Computed values

Task: estimate the HSE06 ΔSCF on r2SCAN+rVV10 geometries result for a C atom (in CH3O; bonded to 3 H and O) of reacted MeOH (split into CH3O (on Hf) and H (on O)) on HfO2 (amorphous, bare surface) (at a coverage of 0.84/nm²) (remark: its lab check passed, but had no case like this; one small patch, and a learned potential made the glass; other products may be lower).
Answer: binding energy E_b of the carbon 1s level with respect to the vacuum level of the surface without adsorbates (calibrated to one measured line) 291.07 eV

Task: estimate the HSE06 ΔSCF on r2SCAN+rVV10 geometries result for a C atom (in a molecule with no bond to the surface; bonded to 3 H and N) of intact adsorbed HNEtMe on α-cristobalite SiO2(101) with 4.9 single silanols per nm² (coverage 0.61 per nm²) (remark: its lab check passed, but had no case like this; at best metastable, as a reacted form is lower).
Answer: binding energy E_b of the carbon 1s level with respect to the vacuum level of the surface without adsorbates (calibrated to one measured line) 291.70 eV

Task: estimate the PBEsol ΔSCF on r2SCAN+rVV10 geometries result for a C atom (in C9H24HfN3; bonded to 3 H and C; one of 3 alike) of the adsorbed product of the step O-H* + Hf(NEtMe)4 → O-Hf(NEtMe)3* + HNEtMe on chlorinated α-Al2O3(0001) slab with a terminal Cl density of 5.1 nm⁻² and a bridging OH density of 5.1 nm⁻² (at a coverage of 0.73/nm²) (remark: its lab check passed, but had no case like this; the product may have lower forms).
Answer: binding energy E_b of the carbon 1s level with respect to the vacuum level of the surface without adsorbates (calibrated to one measured line) 291.12 eV